Simulation summary

gaseous CdH2, name: cadmium dihydride by ωB97M-V//ωB97X-D3(BJ) (remark: not checked against measurements) -> vertical IP 10.53 eV, AIE 10.21 eV
isolated neutral As–Y diatomic system, lowest electronic state found, the interaction energy over the bare nuclei's repulsion by scalar-relativistic r2SCAN (remark: not checked against measurements) -> screening function φ(2.2 Å) -0.000299
tetragonal (P42/nmc) HfO2 with Nb on 3.12% of the cation sites and N on 1.56% of the anion sites, stress-free, one quasi-random Hf31NbO63N cell by r2SCAN+rVV10 -> average Z*_Born(Nb) 5.68 e, average Z*_Born(Hf) 5.30 e, average Z*_Born(O) -2.65 e, average Z*_Born(N) -3.06 e
surface reaction CH₂C(O)CHC(C)O(ads) + O(ads) → CH₂C(O)CC(C)O(ads) + OH(ads) on Mo(321) by RPBE//rev-vdW-DF2 -> barrier height from the separately adsorbed reactants 1.77 eV
bare amorphous InGaZnO4, C atom (bonded to 3 H and Si; one of 3 alike) of intact adsorbed SiHMe3, coverage 0.86 per nm² by PBEsol ΔSCF on r2SCAN+rVV10 geometries (remark: not checked against measurements; one small patch, and a learned potential made the glass; at best metastable, as a reacted form is lower) -> core-level C 1s binding-energy shift (relative to C bonded to 3 H and Si in gaseous SiHMe3) 0.05 eV
the reaction SiClI2* → SiI2* + Cl* on Si-terminated TaSi2(10-12) by harmonic transition-state theory on RPBE//rev-vdW-DF2 -> log10 k_fwd (s⁻¹) at 200 °C 8.9, log10 k_fwd (s⁻¹) at 300 °C 9.5, log10 k_fwd (s⁻¹) at 400 °C 10.0, log10 of the reverse rate constant in s⁻¹ at 300 °C, per site at unit coverages 8.7
amorphous SiO₂ surface with a coverage of 4.1 OH/nm², etch step (*O)SiF3 + PF3(g) → *OPF2 + SiF4(g) (PF3 breaking the last Si-O back bond; once the site has reacted with 2 HF), at the Si that starts bonded to F at 1.56, F at 1.57, F at 1.57 and O at 1.60 Å, whose 1.60 Å bond breaks, 1.45 nm² cell by transition-state theory on HSE06-D3(BJ)//r2SCAN+rVV10 with a ωB97M-V cluster correction (remark: r2SCAN+rVV10 missed its lab check on barriers; a higher saddle may lie on the way; one patch of a glass that a learned potential made; one site of one small amorphous model; the surface is metastable, as it has a lower form) -> log₁₀[r(1 Torr, 25 °C)/s⁻¹] for reaction from the gas phase (r per free site) -24.9, log₁₀[r(1 Torr, 250 °C)/s⁻¹] for reaction from the gas phase (r per free site) -13.9, log₁₀[r(1 Torr, 600 °C)/s⁻¹] for reaction from the gas phase (r per free site) -7.9, log10 of the forward rate constant (s⁻¹) at 25 °C, starting from the adsorbed reactant -18.7, log10 of the forward rate constant (s⁻¹) at 250 °C, starting from the adsorbed reactant -5.7, log10 of the forward rate constant (s⁻¹) at 600 °C, starting from the adsorbed reactant 1.1
Al_Mo defect 1.5 Å beneath the Si-terminated (110) surface of Mo₃Si by RPBE on rescaled rev-vdW-DF2 geometries (remark: the same calculation in rev-vdW-DF2 missed its lab check on pure metals) -> substitution energy E_sub (Al on the Mo site, elemental solid reference states) 0.53 eV, ΔE_seg (this site minus the equivalent site at 4.1 Å depth) -0.17 eV
Ge in place of one Ir atom 0.6 Å below the Si-terminated IrSi(011) surface, axes b < a < c, Ge relaxes off the site by BEEF-vdW on rescaled rev-vdW-DF2 geometries (remark: the same calculation in rev-vdW-DF2 missed its lab check on pure metals; metastable, as the impurity lies lower away from the site) -> substitution energy E_sub (Ge on the Ir site, elemental solid reference states) 0.80 eV
initially uncovered monoclinic-phase ZrO₂ (1̄11) facet following adsorption of 6.8 HF per square nanometre, 1.33 nm² cell by HSE06//r2SCAN+rVV10 (remark: a rebuilt layer, which a real surface needn't reach) -> valence band edge of the slab, referenced to the vacuum level -8.22 eV, vacuum-aligned CBM energy of the slab -3.05 eV
In-Ga-Zn oxide (amorphous, 1:3:6 metal atomic ratio), O atom (bonded to 1 Ga and 3 Zn; 2.64 Å from the defect) at an O vacancy holding one H (charge +1; as H on metal; the missing O was bonded to 2 Ga and 2 Zn; nearest metals Ga at 1.9 Å, Zn at 2.1 Å, Zn at 2.5 Å, Ga at 3.0 Å and Zn at 3.1 Å) by LAK on r2SCAN geometries (remark: such values missed their lab check; a learned potential made the glass; the sign means little, as η is near 1) -> C_Q(¹⁷O) -2.78 MHz
gas-phase dissociative electron attachment e⁻ + SiCpH → SiCp + H⁻ by CCSD(T)//ωB97X-D3(BJ) (remark: not checked against measurements) -> 0 K thermochemical threshold energy 2.40 eV
anatase cell of 16 TiO₂ units in which calcium replaces 1 of the titanium atoms and 1 oxygen atom is missing, lowest arrangement found, stress-free, space group Pm by HSE06 on r2SCAN+rVV10 geometries (remark: not checked against measurements; functionals give different space groups) -> calculated VBM–CBM gap 3.75 eV
B₂H₆ on the fluorinated (001) surface of monoclinic HfO₂ carrying 7.6 bridging F atoms per nm², coverage 0.95 per nm², intact by r2SCAN+rVV10 (remark: one of several forms of this termination; the surface is metastable, as it has a lower form; at best metastable, as a reacted form is lower in r2SCAN+rVV10) -> surface deformation energy 0.05 eV, ΔE_def of the adsorbate 0.03 eV, interaction energy of the strained adsorbate and surface in the distortion/interaction analysis -0.63 eV, adsorption energy contribution from nonlocal vdW correlation -0.22 eV
clean Rh(111) surface, surface Rh atom (bonded to 9 Rh, and to S of the adsorbate; 0.1 Å above the adsorbate-free surface's top heavy atom) beside intact adsorbed COS, coverage 1.01 per nm² by r2SCAN ΔSCF on r2SCAN+rVV10 geometries (remark: its lab check passed, but had no case like this; at best metastable, as a reacted form is lower) -> Rh 3d5/2 core-electron binding energy (CEBE) from EF on a scale anchored to one measured line 307.03 eV, Rh 3d5/2 binding energy shift relative to the substrate peak -0.19 eV, Rh 3d5/2 initial-state shift vs. the substrate line -0.35 eV, Rh 3d5/2 core-level shift from the substrate line (final-state part only) 0.16 eV
e + Si₂H₄ → H + Si₂H₃+ + 2e (dissociative ionization, gas phase), parent molecule: disilene by CCSD(T)//ωB97X-D3(BJ) (remark: not checked against measurements) -> 0 K thermochemical threshold energy 10.90 eV
P21/c ZrO₂ doped with 6.25% Ge on cation sites, the dopants filling adjacent cation planes in turn perpendicular to the b axis of the polar phase, stress-free, Zr30Ge2O64 cell by HSE06 on r2SCAN+rVV10 geometries (remark: not checked against measurements) -> calculated VBM–CBM gap (counting any defect levels) 5.23 eV
OH⁻-mediated Ge–Sn bond scission in the GeSn model cluster GeF₃-SnH₃ in water, 3 further explicit waters, etchant at 1 mol/L, associative path by r2SCAN-D4/SMD//B3LYP-D4 (remark: this method missed its lab check; no saddle was found, so a constrained structure stands in for it) -> free energy of TS1 (Ge–O formation with H transfer) relative to the isolated reactants at 25 °C 37.3 kJ mol⁻¹
adsorbed atomic I on Si-terminated NiSi₂(111) by detailed balance with unit sticking on RPBE//rev-vdW-DF2 (remark: the same calculation in rev-vdW-DF2 missed its lab check on binding energies) -> log₁₀ of the desorption rate coefficient in s⁻¹ at 200 °C -7.6, log₁₀ of the desorption rate coefficient in s⁻¹ at 300 °C -3.9, log₁₀ of the desorption rate coefficient in s⁻¹ at 400 °C -1.3
gas-phase reaction W(OtBu)5 → W(OH)(OtBu)4 + Me2C=CH2 by PBE0-D3(BJ)//ωB97M-V (remark: not checked against measurements; the functionals disagree widely) -> single-step enthalpy barrier at 298 K 151.6 kJ mol⁻¹
clean Ru(0001) surface, reaction TaCl5 → TaCl4* + Cl* at a full inhibitor layer of aniline (bound by aniline → C6H6N* + ½ H2; 1.9 per nm²), less one molecule per cell,, 1.57 nm² cell, gas at 10 Pa by transition-state theory on optB88-vdW//r2SCAN+rVV10 (remark: not checked against measurements; the product can fall back, so it assumes a further step that takes 1 s; with estimated vibrations) -> lg(r_net / s⁻¹) per site, competing pathways excluded, T = 250 °C 4.0, lg(r_net / s⁻¹) per site, competing pathways excluded, T = 400 °C 3.6, lg(r_net / s⁻¹) per site, competing pathways excluded, T = 550 °C 3.2
[PtCl₅(H₂O)]⁻(aq), octahedral, singlet by B3LYP-D4/C-PCM with no outer waters -> shortest platinum–chlorine bond length 2.301 Å, length of the longest platinum–chlorine bond 2.365 Å, Pt–Ow bond distance 2.124 Å
gas-phase reaction Ga(tBu)3 + HF → Ga(tBu)2F + isobutane by transition-state theory on PBE0-D3(BJ) (remark: not checked against measurements; the barrier from the reactants' complex may be much higher) -> log10 of the effective first-order rate constant in s⁻¹ for 100 Pa of coreactant at 200 °C 2.0, log10 of the effective first-order rate constant in s⁻¹ for 100 Pa of coreactant at 300 °C 2.1, log10 of the effective first-order rate constant in s⁻¹ for 100 Pa of coreactant at 400 °C 2.3
hydrogenated amorphous silicon nitride (a-SiN:H, 20 at.% H, Si₄₄N₆₂H₂₆ supercell), reaction Si-N + HF → Si-F + H-N of one molecule with one Si-N bond, at one 1.78 Å bond picked for a low transition state, with the attacked Si bonded to 4 N, and the leaving N to 1 H and 2 Si at angles of 112° and 133° to the bond by r2SCAN+rVV10 (remark: the glass is a bond-switching model; the highest of 2 saddles; the attacked bond doesn't fully break; a higher saddle may lie on the way) -> change in zero-point energy from the isolated gas molecule and empty glass to the transition state 0.11 eV
ScF₃(100) (5-fold-coordinated site), reaction Sc* + F* + SiI4(g) → ScI* + SiFI3(g) at a top Sc atom (originally bonded to 5 F), 1.62 nm² cell by ωB97M-V//r2SCAN+rVV10 (remark: not checked against measurements) -> ligand-uptake reaction energy -0.62 eV
gas-phase dissociative electron attachment e⁻ + Sn(iPr)(NMe2)3 → Sn(NMe2)3⁻ + iPr by PBE0-D3(BJ)//ωB97X-D3(BJ) (remark: not checked against measurements) -> 0 K thermochemical threshold energy 0.04 eV
Br atom adsorbed on the Si-terminated (112) surface of tetragonal MoSi₂ by rev-vdW-DF2 -> nearest-neighbour Br_ads–Si_surf distance 2.28 Å
the gas-phase dissociation WI2 → WI + I by ωB97M-V//ωB97X-D3(BJ) (remark: not checked against measurements) -> BDE(0 K) 3.11 eV
calcium disilicide (R3̄m), point defect Caᵢ by r2SCAN + defect scattering theory (remark: not checked against measurements) -> Tr(Δρ0)/(3c) (c → 0) 29.0 μΩ cm per at.%, specific residual resistivity along the a axis (dilute limit) 24.0 μΩ cm per at.%, residual resistivity increase per at.% of defects along [001], dilute limit 38.8 μΩ cm per at.%
AlEt3 adsorbed on bare Cu2O(111), coverage 0.81 per nm², intact by RPBE-D3//r2SCAN+rVV10 (remark: not checked against measurements; distant slab atoms move, so it may depend on the cell's size; counts from the monomer, though the vapour can be largely dimers; the surface is metastable, as it has a lower form; at best metastable, as a reacted form is lower in r2SCAN+rVV10) -> electronic adsorption energy ΔE_ads, exothermic negative -2.91 eV
the gas-phase dissociative ionization e⁻ + SiHFClBr → SiHClBr⁺ + F + 2 e⁻ by B2GP-PLYP-D3(BJ)//ωB97X-D3(BJ) (remark: not checked against measurements) -> 0 K thermochemical threshold energy 14.18 eV
the aqueous equilibrium [Y(HO2)(H2O)6]²⁺ ⇌ [Y(HO2)(OH)(H2O)5]⁺ + H⁺, ligand, in any protonation state: peroxide by r2SCAN-D4/SMD//B3LYP-D4 with 12 explicit outer waters (remark: the same calculation in ωB97M-V/SMD missed its lab check; the method's mean absolute error on like measurements is 2.6 log units) -> pK_a at 25 °C 2.9